Simulation summary

When N substituting for O (site 3 of 3) in a sheet of SbAsO4 (1 in 16) is calculated with PBEsol+D3, the electron affinity χ is 5.5 eV.
When a B4 magnesium monoxide(11-20) slab (film 6.6 angstroms in thickness) is calculated with r2SCAN+D4, the electron affinity χ is 2.1 eV. Experiment gives MgO (Fm-3m) an electron affinity of 0.85 eV.
We ran PBE+D3(BJ) on a sheet of MoSeTe (P-3m1) (1 layer) (remark: doubtful) and found that its electron affinity χ is 3.4 eV.
When a BCT-zinc monoxide(100) slab (film 8.3 angstroms in thickness) is calculated with DFT-PBE, the electron affinity χ is 4.3 eV. Experiment gives ZnO (P63mc) an electron affinity of 4.3 eV (quoted as conduction band energy).
When a trigonal zinc silicon nitride(11-20) slab (P3m1, #156) (film 6.1 angstroms in thickness) is calculated with HSE06@PBE, the electron affinity χ is 3.7 eV.
When a freestanding sheet of monoclinic ordered TiCl1.5Br1.5 (Cm, #8) (1-layer slab) is calculated with optB88-vdW (remark: doubtful), the electron affinity χ is 5.1 eV.
When the (10-10) surface of Ba3NBi (P63/mmc) (20.2 Å film) is calculated with AM05, the electron affinity χ is 1.7 eV.
We ran DFT-r2SCAN on a cubic KNaSe(110) slab (F-43m, #216) (film 7.7 angstroms in thickness) and found that its electron affinity χ is 1.8 eV.